Relaxed structures from a DFT study of the etch step (*O)3Si(NH2) + HF(g) + HF(g) → (*O)3SiF + HF(g) + NH3(g) (HF replacing NH2, with a second HF as the proton's relay) on α-cristobalite SiO2(101) with 4.9 NH2 per nm²

They can include metastable forms, forms that only their symmetry keeps from distorting, and reference structures, such as a clean host or a free molecule. Many lattices were held, and may come from another functional. Learned potentials proposed many of the starting structures, and made any amorphous part.

A slab (2 F, 26 H, 8 N, 56 O and 32 Si atoms), relaxed in r2SCAN+rVV10 with the first 40 atoms held:
124
Lattice="12.8567 0 0 -2.0524 12.6918 0 0 0 25" pbc="T T F"
H 7.08 2.814 6
H 3.353 5.987 6
H -0.375 9.16 6
H 8.755 12.333 6
H 1.73 0.184 6.474
H 10.859 3.357 6.474
H 7.132 6.53 6.474
H 3.405 9.703 6.474
O 5.86 1.102 7.332
O 2.133 4.275 7.332
O 11.262 7.448 7.332
O 7.535 10.621 7.332
Si 6.589 2.542 7.355
Si 2.862 5.715 7.355
Si -0.866 8.888 7.355
Si 8.264 12.061 7.355
Si 2.254 0.295 7.843
O 9.267 0.518 7.774
Si 11.383 3.467 7.843
O 5.539 3.691 7.774
Si 7.656 6.64 7.843
O 1.812 6.864 7.774
Si 3.929 9.813 7.843
O 10.941 10.037 7.774
O 0 2.816 7.898
O 9.129 5.989 7.898
O 5.402 9.162 7.898
O 1.675 12.335 7.898
Si 5.232 0.017 8.345
O 2.383 1.84 8.29
Si 1.505 3.19 8.345
O 11.512 5.013 8.29
Si 10.634 6.363 8.345
O 7.785 8.186 8.29
Si 6.907 9.536 8.345
O 4.058 11.358 8.29
O 7.806 2.577 8.414
O 4.078 5.75 8.414
O 0.351 8.923 8.414
O 9.481 12.096 8.414
Si 9.105 1.721 8.85
Si 10.779 11.239 8.849
O 10.409 2.675 8.868
Si 5.374 4.891 8.851
O 6.681 5.843 8.868
Si 1.649 8.065 8.852
O 2.956 9.019 8.868
O -0.771 12.191 8.865
O 5.276 0.635 9.838
O 1.541 3.827 9.822
O 10.637 6.997 9.834
O 6.968 10.172 9.823
O 5.15 4.315 10.344
O 10.569 10.66 10.338
O 8.9 1.155 10.35
O 1.452 7.496 10.352
Si 4.656 0.392 11.304
O 0.183 2.156 11.327
Si 0.947 3.578 11.298
O 9.298 5.306 11.323
Si 10.066 6.732 11.32
O 5.649 8.424 11.267
Si 6.368 9.87 11.28
O 1.833 11.667 11.323
O -0.078 4.775 11.648
O 5.29 11.035 11.621
O 3.649 1.594 11.664
Si 5.739 4.466 11.844
O 9.036 7.895 11.758
Si -1.718 10.836 11.843
Si 9.491 1.305 11.851
O 7.21 3.81 11.922
Si 2.008 7.666 11.862
O 10.959 0.665 11.951
O 3.488 7.032 11.994
O -0.25 10.17 11.954
O 9.574 2.846 12.333
O 5.865 6.018 12.286
O 2.115 9.214 12.313
O -1.581 12.387 12.271
O 5.864 0.386 12.401
Si 12.476 1.069 12.398
O 2.158 3.618 12.368
Si 8.717 4.219 12.374
O 11.275 6.757 12.391
Si 5.018 7.401 12.358
O 7.526 9.95 12.397
Si 1.256 10.589 12.39
Si 5.139 12.219 12.698
O 8.473 0.484 12.824
Si 3.444 2.735 12.808
Si -0.273 5.897 12.807
Si 8.837 9.094 12.839
O 10.139 10.052 12.837
O 4.763 3.679 12.872
O 1.031 6.86 12.871
N 8.86 4.883 13.943
N 5.093 8.17 13.889
N 1.45 11.258 13.944
N -0.18 1.716 13.956
H -0.347 2.714 14.069
H 8.417 5.786 14.088
H 4.591 10.439 14.097
H 1.265 12.252 14.061
N 3.176 1.999 14.32
N -0.522 5.176 14.325
H 6.034 8.272 14.266
N 4.97 11.383 14.256
N 8.475 8.464 14.384
H 2.193 1.845 14.539
H 11.372 5.074 14.623
H 4.499 7.773 14.607
H 12.209 1.198 14.694
H 8.636 4.273 14.719
H 1.066 10.749 14.729
H 6.025 11.172 14.822
H 9.232 7.989 14.862
H 4.332 11.851 14.895
H 8.084 9.176 15.003
H 3.673 2.35 15.125
H 0.095 5.377 15.096
H 8.143 11.804 15.306
F 8.896 12.42 15.252
F 7.048 10.864 15.403

A slab (1 F, 22 H, 7 N, 56 O and 32 Si atoms), relaxed in r2SCAN+rVV10 with the first 40 atoms held:
118
Lattice="12.8567 0 0 -2.0524 12.6918 0 0 0 25" pbc="T T F"
H 7.08 2.814 6
H 3.353 5.987 6
H -0.375 9.16 6
H 8.755 12.333 6
H 1.73 0.184 6.474
H 10.859 3.357 6.474
H 7.132 6.53 6.474
H 3.405 9.703 6.474
O 5.86 1.102 7.332
O 2.133 4.275 7.332
O 11.262 7.448 7.332
O 7.535 10.621 7.332
Si 6.589 2.542 7.355
Si 2.862 5.715 7.355
Si -0.866 8.888 7.355
Si 8.264 12.061 7.355
Si 2.254 0.295 7.843
O 9.267 0.518 7.774
Si 11.383 3.467 7.843
O 5.539 3.691 7.774
Si 7.656 6.64 7.843
O 1.812 6.864 7.774
Si 3.929 9.813 7.843
O 10.941 10.037 7.774
O 0 2.816 7.898
O 9.129 5.989 7.898
O 5.402 9.162 7.898
O 1.675 12.335 7.898
Si 5.232 0.017 8.345
O 2.383 1.84 8.29
Si 1.505 3.19 8.345
O 11.512 5.013 8.29
Si 10.634 6.363 8.345
O 7.785 8.186 8.29
Si 6.907 9.536 8.345
O 4.058 11.358 8.29
O 7.806 2.577 8.414
O 4.078 5.75 8.414
O 0.351 8.923 8.414
O 9.481 12.096 8.414
Si 9.105 1.721 8.847
O 10.409 2.674 8.867
Si 5.376 4.892 8.852
O 6.681 5.847 8.868
Si 1.649 8.066 8.853
O 2.957 9.018 8.868
Si 10.778 11.238 8.852
O -0.773 12.191 8.867
O 5.273 0.645 9.831
O 1.541 3.825 9.824
O 10.674 7.001 9.823
O 6.931 10.169 9.831
O 8.906 1.148 10.345
O 5.174 4.317 10.349
O 10.556 10.67 10.348
O 1.442 7.505 10.354
Si 4.644 0.392 11.293
O 0.163 2.164 11.323
Si 0.94 3.584 11.297
O 9.288 5.346 11.317
Si 10.073 6.761 11.295
O 5.583 8.484 11.331
Si 6.359 9.902 11.309
O 1.825 11.663 11.288
O 3.624 1.59 11.645
O -0.086 4.782 11.641
O 9.047 7.958 11.642
O 5.313 11.078 11.697
Si 9.483 1.334 11.845
Si -1.708 10.831 11.848
Si 5.743 4.467 11.857
Si 2.011 7.664 11.861
O -0.235 10.187 11.922
O 10.944 0.672 11.984
O 7.222 3.833 11.973
O 3.486 7.013 11.964
O 9.596 2.883 12.288
O 5.846 6.017 12.314
O 2.134 9.213 12.318
O -1.597 12.384 12.29
O 5.846 0.418 12.389
Si 12.471 1.072 12.387
O 2.144 3.608 12.375
Si 8.738 4.256 12.38
O 11.27 6.781 12.377
Si 5.005 7.396 12.384
O 7.553 9.947 12.39
Si 1.27 10.588 12.381
Si 5.125 12.285 12.744
O 8.459 0.557 12.838
Si 3.437 2.724 12.798
Si -0.283 5.909 12.796
Si 8.864 9.08 12.803
O 4.755 3.668 12.863
O 1.025 6.866 12.869
O 10.166 10.041 12.868
N -0.162 1.73 13.944
N 8.95 4.914 13.939
N 1.375 11.225 13.942
N 5.211 8.045 13.953
H -0.348 2.722 14.079
H 8.779 5.909 14.07
H 4.935 9.009 14.1
H 1.305 12.222 14.114
F 4.934 11.65 14.188
N 3.185 1.991 14.312
N -0.538 5.163 14.308
N 8.618 8.334 14.316
H 2.209 1.86 14.565
H 11.338 5.049 14.553
H 7.642 8.237 14.581
H 1.935 10.766 14.642
H 12.359 1.202 14.739
H 8.598 4.394 14.732
H 4.899 7.485 14.735
H 3.737 2.284 15.103
H -0.002 5.483 15.1
H 9.178 8.637 15.099

A slab (1 F, 22 H, 7 N, 56 O and 32 Si atoms), relaxed in r2SCAN+rVV10 with the first 40 atoms held:
118
Lattice="12.8567 0 0 -2.0524 12.6918 0 0 0 25" pbc="T T F"
H 7.08 2.814 6
H 3.353 5.987 6
H -0.375 9.16 6
H 8.755 12.333 6
H 1.73 0.184 6.474
H 10.859 3.357 6.474
H 7.132 6.53 6.474
H 3.405 9.703 6.474
O 5.86 1.102 7.332
O 2.133 4.275 7.332
O 11.262 7.448 7.332
O 7.535 10.621 7.332
Si 6.589 2.542 7.355
Si 2.862 5.715 7.355
Si -0.866 8.888 7.355
Si 8.264 12.061 7.355
Si 2.254 0.295 7.843
O 9.267 0.518 7.774
Si 11.383 3.467 7.843
O 5.539 3.691 7.774
Si 7.656 6.64 7.843
O 1.812 6.864 7.774
Si 3.929 9.813 7.843
O 10.941 10.037 7.774
O 0 2.816 7.898
O 9.129 5.989 7.898
O 5.402 9.162 7.898
O 1.675 12.335 7.898
Si 5.232 0.017 8.345
O 2.383 1.84 8.29
Si 1.505 3.19 8.345
O 11.512 5.013 8.29
Si 10.634 6.363 8.345
O 7.785 8.186 8.29
Si 6.907 9.536 8.345
O 4.058 11.358 8.29
O 7.806 2.577 8.414
O 4.078 5.75 8.414
O 0.351 8.923 8.414
O 9.481 12.096 8.414
Si 9.105 1.722 8.846
Si 5.374 4.89 8.844
Si 10.779 11.241 8.846
O 10.409 2.675 8.867
O 6.681 5.843 8.868
Si 1.651 8.064 8.852
O 2.956 9.019 8.868
O -0.772 12.193 8.867
O 5.27 0.652 9.831
O 1.553 3.823 9.824
O 10.665 6.994 9.833
O 6.93 10.155 9.841
O 8.913 1.148 10.344
O 5.141 4.279 10.318
O 1.462 7.477 10.345
O 10.559 10.673 10.339
Si 4.66 0.371 11.298
O 0.191 2.152 11.323
Si 0.968 3.572 11.301
O 9.32 5.292 11.304
Si 10.093 6.713 11.312
O 5.675 8.414 11.341
Si 6.372 9.867 11.328
O 1.86 11.631 11.263
O 3.636 1.547 11.704
O -0.059 4.764 11.655
O 9.062 7.882 11.735
O 5.313 11.024 11.731
Si 9.501 1.303 11.842
O 7.239 3.763 11.846
Si 5.763 4.42 11.801
Si 2.044 7.641 11.848
Si -1.694 10.833 11.831
O -0.224 10.184 11.902
O 10.969 0.65 11.955
O 3.514 6.984 11.971
O 5.908 5.972 12.226
O 9.615 2.846 12.318
Si 8.724 4.199 12.338
O 2.164 9.196 12.268
Si 1.29 10.555 12.349
O -1.569 12.379 12.294
O 5.868 0.386 12.387
Si 12.487 1.062 12.38
O 2.171 3.6 12.378
O 11.287 6.738 12.399
Si 5.04 7.339 12.38
O 7.577 9.948 12.407
O 8.488 0.509 12.828
Si 3.459 2.723 12.824
O 4.803 3.633 12.835
Si -0.248 5.891 12.809
Si 8.879 9.075 12.813
O 10.176 10.044 12.839
Si 5.141 12.248 12.761
O 1.053 6.855 12.862
N -0.179 1.716 13.943
N 8.807 4.87 13.912
N 5.092 7.989 13.946
N 1.371 11.135 13.942
H 8.297 5.74 14.034
H -0.369 2.707 14.073
H 1.052 12.076 14.134
F 4.94 11.685 14.228
N -0.498 5.17 14.33
H 6.007 8.157 14.348
N 3.156 2.172 14.39
N 8.573 8.383 14.352
H 2.205 10.928 14.472
H 2.213 1.886 14.621
H 4.46 7.624 14.643
H 12.318 1.189 14.728
H 8.566 4.246 14.673
H 11.4 5.119 14.654
H 9.315 7.787 14.703
H 3.863 1.776 14.986
H 0.148 5.346 15.084
H 8.331 9.044 15.081

A slab (2 F, 26 H, 8 N, 56 O and 32 Si atoms), relaxed in r2SCAN+rVV10 with the first 40 atoms held:
124
Lattice="12.8567 0 0 -2.0524 12.6918 0 0 0 25" pbc="T T F"
H 7.08 2.814 6
H 3.353 5.987 6
H -0.375 9.16 6
H 8.755 12.333 6
H 1.73 0.184 6.474
H 10.859 3.357 6.474
H 7.132 6.53 6.474
H 3.405 9.703 6.474
O 5.86 1.102 7.332
O 2.133 4.275 7.332
O 11.262 7.448 7.332
O 7.535 10.621 7.332
Si 6.589 2.542 7.355
Si 2.862 5.715 7.355
Si -0.866 8.888 7.355
Si 8.264 12.061 7.355
Si 2.254 0.295 7.843
O 9.267 0.518 7.774
Si 11.383 3.467 7.843
O 5.539 3.691 7.774
Si 7.656 6.64 7.843
O 1.812 6.864 7.774
Si 3.929 9.813 7.843
O 10.941 10.037 7.774
O 0 2.816 7.898
O 9.129 5.989 7.898
O 5.402 9.162 7.898
O 1.675 12.335 7.898
Si 5.232 0.017 8.345
O 2.383 1.84 8.29
Si 1.505 3.19 8.345
O 11.512 5.013 8.29
Si 10.634 6.363 8.345
O 7.785 8.186 8.29
Si 6.907 9.536 8.345
O 4.058 11.358 8.29
O 7.806 2.577 8.414
O 4.078 5.75 8.414
O 0.351 8.923 8.414
O 9.481 12.096 8.414
Si 10.78 11.24 8.847
Si 9.104 1.721 8.851
O 10.409 2.672 8.868
Si 5.375 4.892 8.852
O 6.682 5.843 8.866
Si 1.649 8.066 8.852
O 2.956 9.019 8.868
O -0.772 12.193 8.866
O 5.256 0.653 9.826
O 1.533 3.825 9.825
O 10.671 6.981 9.833
O 6.978 10.149 9.839
O 5.151 4.327 10.349
O 10.573 10.671 10.339
O 8.889 1.153 10.35
O 1.436 7.508 10.355
Si 4.624 0.428 11.287
O 0.115 2.206 11.335
Si 0.916 3.612 11.296
O 9.264 5.344 11.339
Si 10.053 6.758 11.302
O 5.586 8.445 11.266
Si 6.345 9.87 11.291
O 1.789 11.706 11.317
O 3.618 1.634 11.638
O -0.089 4.831 11.624
O 9.058 7.982 11.634
O 5.301 11.073 11.6
Si 9.445 1.318 11.862
Si 5.717 4.498 11.857
Si 1.976 7.693 11.869
Si -1.747 10.868 11.852
O 10.916 0.676 11.991
O 7.186 3.844 11.963
O 3.446 7.045 12.015
O -0.281 10.208 12.008
O 9.539 2.864 12.323
O 5.831 6.051 12.295
O 2.089 9.248 12.302
O -1.611 12.426 12.266
O 5.837 0.428 12.368
Si 12.436 1.1 12.392
O 2.111 3.629 12.383
Si 8.699 4.251 12.396
O 11.233 6.784 12.409
Si 4.975 7.428 12.376
Si 1.239 10.624 12.395
O 7.465 9.888 12.462
Si 5.09 12.235 12.696
O 8.431 0.497 12.838
Si 3.415 2.759 12.8
Si -0.305 5.928 12.805
Si 8.832 9.076 12.817
O 10.08 10.115 12.838
O 4.723 3.712 12.869
O 0.984 6.911 12.882
N 5.012 8.205 13.9
N 1.478 11.305 13.945
N -0.207 1.743 13.957
N 8.886 4.904 13.961
H -0.391 2.736 14.085
H 8.546 5.854 14.099
H 4.81 10.389 14.087
H 1.249 12.291 14.063
N 4.763 11.413 14.226
N 3.16 2.004 14.306
N -0.553 5.165 14.306
N 8.639 8.281 14.305
H 5.897 8.327 14.383
H 3.794 11.591 14.508
H 2.181 1.888 14.555
H 11.335 5.074 14.594
H 4.335 7.878 14.577
H 12.271 1.221 14.737
H 8.601 4.327 14.742
H 9.494 7.937 14.725
H 1.137 10.784 14.743
H 8.071 8.732 15.023
H 3.704 2.305 15.101
H 0.053 5.371 15.085
H 5.546 11.627 15.148
F 6.341 11.678 16.038
F 6.725 9.364 16.117
H 6.603 10.365 16.143

A slab (2 F, 26 H, 8 N, 56 O and 32 Si atoms), relaxed in r2SCAN+rVV10 with the first 40 atoms held:
124
Lattice="12.8567 0 0 -2.0524 12.6918 0 0 0 25" pbc="T T F"
H 7.08 2.814 6
H 3.353 5.987 6
H -0.375 9.16 6
H 8.755 12.333 6
H 1.73 0.184 6.474
H 10.859 3.357 6.474
H 7.132 6.53 6.474
H 3.405 9.703 6.474
O 5.86 1.102 7.332
O 2.133 4.275 7.332
O 11.262 7.448 7.332
O 7.535 10.621 7.332
Si 6.589 2.542 7.355
Si 2.862 5.715 7.355
Si -0.866 8.888 7.355
Si 8.264 12.061 7.355
Si 2.254 0.295 7.843
O 9.267 0.518 7.774
Si 11.383 3.467 7.843
O 5.539 3.691 7.774
Si 7.656 6.64 7.843
O 1.812 6.864 7.774
Si 3.929 9.813 7.843
O 10.941 10.037 7.774
O 0 2.816 7.898
O 9.129 5.989 7.898
O 5.402 9.162 7.898
O 1.675 12.335 7.898
Si 5.232 0.017 8.345
O 2.383 1.84 8.29
Si 1.505 3.19 8.345
O 11.512 5.013 8.29
Si 10.634 6.363 8.345
O 7.785 8.186 8.29
Si 6.907 9.536 8.345
O 4.058 11.358 8.29
O 7.806 2.577 8.414
O 4.078 5.75 8.414
O 0.351 8.923 8.414
O 9.481 12.096 8.414
Si 9.104 1.719 8.847
Si 5.375 4.891 8.845
O 10.407 2.676 8.866
O 6.68 5.848 8.867
Si 1.652 8.065 8.853
O 2.956 9.02 8.868
Si 10.781 11.24 8.851
O -0.772 12.192 8.867
O 5.283 0.66 9.816
O 1.561 3.812 9.833
O 10.645 6.996 9.834
O 6.899 10.187 9.824
O 8.907 1.129 10.337
O 5.155 4.299 10.326
O 1.467 7.492 10.353
O 10.59 10.666 10.353
Si 4.675 0.434 11.287
O 0.17 2.17 11.329
Si 0.968 3.577 11.314
Si 10.083 6.744 11.323
Si 6.34 9.947 11.313
O 1.876 11.69 11.323
O 9.29 5.337 11.352
O 5.608 8.506 11.37
O 3.646 1.627 11.614
O -0.044 4.792 11.646
O 9.058 7.929 11.739
O 5.3 11.102 11.749
Si 9.507 1.299 11.83
Si 5.757 4.439 11.818
Si -1.668 10.851 11.848
O 10.971 0.636 11.935
O 7.233 3.786 11.882
Si 2.047 7.66 11.856
O 3.523 7.013 11.978
O -0.2 10.196 11.962
O 5.903 5.998 12.246
O 9.636 2.856 12.251
O 2.165 9.214 12.29
O 7.584 10.013 12.342
O -1.562 12.399 12.289
O 5.882 0.488 12.36
Si 12.476 1.073 12.385
O 2.144 3.582 12.425
Si 8.733 4.193 12.353
O 11.295 6.769 12.389
Si 5.054 7.369 12.38
Si 1.321 10.597 12.382
O 8.507 0.541 12.849
Si 3.464 2.716 12.818
O 4.772 3.681 12.843
Si -0.247 5.91 12.805
Si 8.872 9.152 12.785
Si 5.121 12.324 12.813
O 1.056 6.877 12.871
O 10.2 10.059 12.867
N -0.223 1.724 13.946
N 1.546 11.244 13.941
N 8.866 4.772 13.96
N 5.324 7.931 13.975
H -0.388 2.719 14.075
H 1.353 12.236 14.076
H 8.362 5.629 14.154
H 5.11 8.897 14.189
N 3.272 1.973 14.318
N -0.509 5.189 14.322
H 7.643 8.053 14.41
N 8.482 8.637 14.392
N 4.797 11.831 14.427
H 3.927 11.305 14.513
H 11.385 5.095 14.621
H 12.277 1.201 14.734
H 2.356 1.906 14.736
H 8.641 4.097 14.682
H 5.013 7.344 14.739
H 1.212 10.719 14.738
H 9.222 8.208 14.937
H 5.56 11.384 14.936
H 4.049 1.859 14.958
H 0.116 5.366 15.092
H 6.33 0.466 15.196
H 7.75 9.833 15.156
F 5.929 1.254 15.626
F 7.174 10.498 15.601

A slab (2 F, 26 H, 8 N, 56 O and 32 Si atoms), relaxed in r2SCAN+rVV10 with the first 40 atoms held:
124
Lattice="12.8567 0 0 -2.0524 12.6918 0 0 0 25" pbc="T T F"
H 7.08 2.814 6
H 3.353 5.987 6
H -0.375 9.16 6
H 8.755 12.333 6
H 1.73 0.184 6.474
H 10.859 3.357 6.474
H 7.132 6.53 6.474
H 3.405 9.703 6.474
O 5.86 1.102 7.332
O 2.133 4.275 7.332
O 11.262 7.448 7.332
O 7.535 10.621 7.332
Si 6.589 2.542 7.355
Si 2.862 5.715 7.355
Si -0.866 8.888 7.355
Si 8.264 12.061 7.355
Si 2.254 0.295 7.843
O 9.267 0.518 7.774
Si 11.383 3.467 7.843
O 5.539 3.691 7.774
Si 7.656 6.64 7.843
O 1.812 6.864 7.774
Si 3.929 9.813 7.843
O 10.941 10.037 7.774
O 0 2.816 7.898
O 9.129 5.989 7.898
O 5.402 9.162 7.898
O 1.675 12.335 7.898
Si 5.232 0.017 8.345
O 2.383 1.84 8.29
Si 1.505 3.19 8.345
O 11.512 5.013 8.29
Si 10.634 6.363 8.345
O 7.785 8.186 8.29
Si 6.907 9.536 8.345
O 4.058 11.358 8.29
O 7.806 2.577 8.414
O 4.078 5.75 8.414
O 0.351 8.923 8.414
O 9.481 12.096 8.414
Si 9.104 1.72 8.847
Si 5.375 4.891 8.845
O 10.407 2.676 8.867
O 6.68 5.848 8.868
Si 1.652 8.065 8.852
O 2.956 9.02 8.868
Si 10.781 11.24 8.851
O -0.772 12.192 8.867
O 5.282 0.659 9.817
O 1.559 3.811 9.833
O 10.644 6.994 9.836
O 6.901 10.186 9.823
O 8.906 1.129 10.336
O 5.153 4.301 10.327
O 1.467 7.491 10.352
O 10.59 10.666 10.352
Si 4.673 0.434 11.288
O 0.167 2.171 11.332
Si 0.966 3.577 11.314
O 9.284 5.335 11.35
Si 10.079 6.741 11.324
Si 6.339 9.945 11.311
O 1.873 11.691 11.325
O 5.605 8.505 11.366
O 3.648 1.628 11.617
O -0.044 4.794 11.645
O 9.055 7.928 11.739
O 5.299 11.102 11.744
Si 9.507 1.297 11.829
Si 5.755 4.44 11.818
Si -1.669 10.85 11.848
O 10.97 0.632 11.934
O 7.231 3.786 11.879
Si 2.045 7.658 11.855
O 3.521 7.01 11.981
O -0.201 10.194 11.963
O 5.903 5.998 12.249
O 9.637 2.855 12.25
O 2.165 9.213 12.288
O 7.58 10.01 12.343
O -1.562 12.397 12.29
O 5.88 0.485 12.362
Si 12.474 1.07 12.385
O 2.143 3.585 12.424
Si 8.73 4.19 12.352
O 11.287 6.764 12.395
Si 5.053 7.369 12.379
Si 1.32 10.595 12.382
O 8.505 0.54 12.848
Si 3.461 2.719 12.82
O 4.772 3.682 12.845
Si -0.25 5.91 12.806
Si 8.869 9.15 12.785
Si 5.121 12.321 12.81
O 1.051 6.879 12.869
O 10.196 10.059 12.865
N -0.229 1.717 13.949
N 1.548 11.239 13.942
N 8.861 4.763 13.961
N 5.323 7.938 13.972
H -0.405 2.71 14.081
H 1.355 12.229 14.082
H 8.324 5.598 14.169
H 5.097 8.904 14.178
N 3.261 1.984 14.321
N -0.507 5.19 14.323
H 7.632 8.065 14.412
N 8.48 8.637 14.393
N 4.803 11.817 14.423
H 3.943 11.275 14.505
H 11.392 5.112 14.641
H 12.274 1.188 14.734
H 2.341 1.899 14.727
H 8.669 4.074 14.679
H 5.009 7.354 14.737
H 1.223 10.71 14.74
H 9.215 8.194 14.932
H 5.574 11.382 14.93
H 4.034 1.835 14.958
H 0.142 5.328 15.08
H 6.296 0.422 15.203
H 7.771 9.851 15.157
F 5.863 1.186 15.647
F 7.211 10.53 15.599

A slab (2 F, 26 H, 8 N, 56 O and 32 Si atoms), relaxed in r2SCAN+rVV10 with the first 40 atoms held:
124
Lattice="12.8567 0 0 -2.0524 12.6918 0 0 0 25" pbc="T T F"
H 7.08 2.814 6
H 3.353 5.987 6
H -0.375 9.16 6
H 8.755 12.333 6
H 1.73 0.184 6.474
H 10.859 3.357 6.474
H 7.132 6.53 6.474
H 3.405 9.703 6.474
O 5.86 1.102 7.332
O 2.133 4.275 7.332
O 11.262 7.448 7.332
O 7.535 10.621 7.332
Si 6.589 2.542 7.355
Si 2.862 5.715 7.355
Si -0.866 8.888 7.355
Si 8.264 12.061 7.355
Si 2.254 0.295 7.843
O 9.267 0.518 7.774
Si 11.383 3.467 7.843
O 5.539 3.691 7.774
Si 7.656 6.64 7.843
O 1.812 6.864 7.774
Si 3.929 9.813 7.843
O 10.941 10.037 7.774
O 0 2.816 7.898
O 9.129 5.989 7.898
O 5.402 9.162 7.898
O 1.675 12.335 7.898
Si 5.232 0.017 8.345
O 2.383 1.84 8.29
Si 1.505 3.19 8.345
O 11.512 5.013 8.29
Si 10.634 6.363 8.345
O 7.785 8.186 8.29
Si 6.907 9.536 8.345
O 4.058 11.358 8.29
O 7.806 2.577 8.414
O 4.078 5.75 8.414
O 0.351 8.923 8.414
O 9.481 12.096 8.414
Si 1.642 8.067 8.844
Si 10.779 11.24 8.846
Si 9.103 1.718 8.856
O 10.408 2.672 8.866
Si 5.378 4.894 8.856
O 6.682 5.849 8.868
O 2.959 9.009 8.872
O -0.772 12.192 8.866
O 5.274 0.637 9.834
O 1.539 3.825 9.825
O 10.675 6.993 9.825
O 6.996 10.131 9.843
O 1.365 7.51 10.335
O 10.566 10.665 10.336
O 8.89 1.148 10.352
O 5.175 4.371 10.375
Si 4.67 0.395 11.308
O 0.138 2.172 11.315
Si 0.928 3.583 11.296
O 9.295 5.334 11.329
Si 10.065 6.757 11.295
O 5.542 8.502 11.299
Si 6.37 9.907 11.305
O 1.826 11.673 11.321
O 3.662 1.608 11.649
O -0.087 4.791 11.64
O 9.045 7.964 11.621
O 5.367 11.128 11.597
Si 1.929 7.669 11.833
Si -1.728 10.846 11.84
Si 9.446 1.305 11.868
Si 5.718 4.518 11.895
O 3.405 6.999 11.877
O 10.926 0.671 11.978
O 7.197 3.909 12.028
O -0.26 10.181 11.959
O 9.538 2.859 12.31
Si 4.895 7.423 12.292
O 2.096 9.207 12.311
O -1.603 12.399 12.271
O 5.856 0.378 12.407
Si 12.447 1.079 12.381
O 2.126 3.592 12.379
Si 8.739 4.264 12.414
O 5.778 6.082 12.377
O 11.259 6.783 12.383
Si 1.249 10.6 12.388
O 7.485 9.834 12.475
Si 3.432 2.729 12.805
Si -0.308 5.899 12.808
Si 8.872 9.046 12.828
O 10.122 10.078 12.839
Si 5.12 12.205 12.798
O 8.46 0.499 12.869
O 4.724 3.711 12.882
O 0.994 6.873 12.883
H 4.716 9.24 13.833
N -0.191 1.733 13.941
N 4.774 8.204 13.893
N 1.43 11.264 13.944
N 8.995 4.921 13.963
H -0.377 2.726 14.069
H 8.862 5.924 14.094
H 1.289 12.267 14.056
N 4.825 11.362 14.243
N 3.175 1.984 14.313
N -0.561 5.149 14.312
N 8.824 8.276 14.332
H 3.911 7.915 14.353
H 2.2 1.883 14.578
H 11.319 5.036 14.569
H 3.894 11.464 14.629
H 12.3 1.212 14.727
H 5.616 8.017 14.737
H 1.02 10.773 14.727
H 8.634 4.419 14.764
H 7.946 8.135 14.83
H 9.554 8.522 14.986
H 5.525 11.237 14.969
H 3.748 2.248 15.101
H 0.003 5.415 15.105
F 6.381 7.936 15.68
H 6.483 9.314 16.169
F 6.525 10.258 16.393

A slab (2 F, 26 H, 8 N, 56 O and 32 Si atoms), relaxed in r2SCAN+rVV10 with the first 40 atoms held:
124
Lattice="12.8567 0 0 -2.0524 12.6918 0 0 0 25" pbc="T T F"
H 7.08 2.814 6
H 3.353 5.987 6
H -0.375 9.16 6
H 8.755 12.333 6
H 1.73 0.184 6.474
H 10.859 3.357 6.474
H 7.132 6.53 6.474
H 3.405 9.703 6.474
O 5.86 1.102 7.332
O 2.133 4.275 7.332
O 11.262 7.448 7.332
O 7.535 10.621 7.332
Si 6.589 2.542 7.355
Si 2.862 5.715 7.355
Si -0.866 8.888 7.355
Si 8.264 12.061 7.355
Si 2.254 0.295 7.843
O 9.267 0.518 7.774
Si 11.383 3.467 7.843
O 5.539 3.691 7.774
Si 7.656 6.64 7.843
O 1.812 6.864 7.774
Si 3.929 9.813 7.843
O 10.941 10.037 7.774
O 0 2.816 7.898
O 9.129 5.989 7.898
O 5.402 9.162 7.898
O 1.675 12.335 7.898
Si 5.232 0.017 8.345
O 2.383 1.84 8.29
Si 1.505 3.19 8.345
O 11.512 5.013 8.29
Si 10.634 6.363 8.345
O 7.785 8.186 8.29
Si 6.907 9.536 8.345
O 4.058 11.358 8.29
O 7.806 2.577 8.414
O 4.078 5.75 8.414
O 0.351 8.923 8.414
O 9.481 12.096 8.414
Si 9.103 1.72 8.848
Si 1.649 8.066 8.845
O 10.41 2.671 8.867
Si 5.375 4.89 8.853
O 6.681 5.846 8.867
O 2.955 9.02 8.868
Si 10.78 11.239 8.852
O -0.772 12.193 8.867
O 5.271 0.667 9.818
O 1.548 3.824 9.827
O 10.69 6.987 9.834
O 6.911 10.169 9.834
O 8.891 1.141 10.342
O 5.173 4.297 10.343
O 1.431 7.477 10.328
O 10.586 10.677 10.356
Si 4.678 0.433 11.293
O 0.186 2.166 11.331
Si 0.961 3.586 11.306
O 9.345 5.296 11.315
Si 10.099 6.723 11.309
Si 6.368 9.912 11.329
O 1.869 11.7 11.327
O 5.634 8.481 11.392
O 3.645 1.616 11.654
O -0.049 4.783 11.677
O 9.065 7.915 11.662
O 5.324 11.081 11.744
Si 9.496 1.333 11.831
Si 5.749 4.481 11.846
Si 2.021 7.658 11.821
O 10.959 0.664 11.924
O 3.484 6.98 11.914
Si -1.687 10.845 11.859
O 7.217 3.819 11.968
O -0.211 10.209 11.967
O 2.162 9.216 12.223
O 9.617 2.881 12.262
O 5.863 6.034 12.256
O -1.583 12.395 12.314
O 5.903 0.481 12.352
Si 12.466 1.074 12.378
O 2.159 3.619 12.391
Si 8.728 4.24 12.379
O 11.266 6.756 12.427
Si 4.976 7.391 12.398
O 7.604 9.98 12.369
Si 1.319 10.586 12.368
Si 3.459 2.746 12.809
Si -0.261 5.914 12.824
O 1.023 6.91 12.844
Si 8.89 9.078 12.771
Si 5.147 12.307 12.776
O 8.503 0.558 12.858
O 4.768 3.698 12.875
O 10.181 10.044 12.865
N -0.236 1.732 13.947
N 8.713 4.955 13.921
N 1.573 11.203 13.94
N 4.921 8.028 13.959
H 12.251 2.672 14.078
H 1.362 12.185 14.103
H 8.086 7.449 14.17
N 3.21 2.007 14.326
N -0.521 5.179 14.336
H 9.573 5.31 14.327
N 8.643 8.297 14.297
H 5.629 8.63 14.364
H 3.983 11.2 14.419
N 4.894 11.669 14.379
H 2.233 1.872 14.57
H 8.161 4.51 14.642
H 12.321 1.149 14.718
H 4.398 7.552 14.679
H 1.245 10.648 14.72
H 0.302 4.81 14.797
H 5.896 10.73 14.922
H 11.805 5.754 14.988
H 9.801 7.619 15.016
H 8.141 8.89 14.959
H 3.736 2.343 15.119
H 4.86 12.414 15.072
F 6.541 10.06 15.35
F 10.459 7.046 15.52
